crystal & system & theory & remark & result \\
\hline
pristine W(110) compared to a-SiO2 with a surface OH density of 4.1 per nm² & initial uptake of HfCl4 after the inhibitor HCOOH (100 Pa; a layer with a one-molecule gap in each cell wherever it stays), precursor pressure of 10 Pa & transition-state theory on rev-vdW-DF2//r²SCAN+rVV10 (no better than guessing on published processes) & this method missed its lab check on sticking probabilities; first steps on ideal surfaces, not a film's selectivity; one patch of a glass that a learned potential made; the limits are for a further step that takes 1 s or no time; the slab has a lower form; this approach missed its lab check on selectivity; uptake on SiO2 may be too low; uptake on W(110) is rough & lower limit of log_10[R_uptake(W(110))/R_uptake(SiO2)] at 150 °C -10.9; upper limit of log10 of the uptake rate on W(110) over that on SiO2 at 150 °C 1.3 \\
Si–Si bond scission by NH2O⁻ in water for the silicon model cluster Si(SiH3)(OH)2–SiH3 & explicit solvation by 3 further H2O, 1 mol dm⁻³ etchant, by an associative mechanism & DLPNO-CCSD(T)/CBS//B3LYP-D4 plus ωB97M-V/SMD solvation & this method missed its lab check & reactant-complex free energy at 25 °C, referenced to the free reactants -27.1 kJ/mol; Gibbs free energy of the first transition state (Si-O bond formation) relative to the separated reactants at 25 °C 10.0 kJ/mol; Gibbs free energy at 25 °C of adduct intermediate Int1 referenced to the infinitely separated reactants -5.8 kJ/mol; relative Gibbs energy of TS2 (Si-Si cleavage, 25 °C, separated reactants = 0) 2.8 kJ/mol; ΔG of the second intermediate vs. separated reactants (bond broken, new group bound to the center, 25 °C) -13.2 kJ/mol; ΔG(TS3, H transfer) vs. separated reactants at 25 °C -7.8 kJ/mol \\
Rh(111) (clean surface) & F atom (bonded to W; one of 3 alike) of intact adsorbed WF6, surface coverage 1.01 nm⁻² & r²SCAN ΔSCF on r²SCAN+rVV10 geometries & not checked against measurements & F 1s binding energy shift relative to F bonded to W in gas-phase WF6 (work function of the adsorbate-free surface added) -4.62 eV; F 1s CLS in the initial-state approximation, relative to F bonded to W in gas-phase WF6, after addition of the adsorbate-free slab's work function -2.00 eV; final-state effect on the F 1s core-electron binding energy shift from F bonded to W in gaseous WF6, with energy scales aligned by adding the adsorbate-free surface's work function -2.62 eV \\
(In, Nb) co-doped monoclinic Hf0.5Zr0.5O2 (P21/c) with 12.5% In and 12.5% Nb on the cation sites & zero external stress, random alloy modelled by one Hf12Zr12In4Nb4O64 SQS & r²SCAN+rVV10 & - & lattice parameter β of the monoclinic cell 98.9 deg; volume per cation 34.48 Å³ \\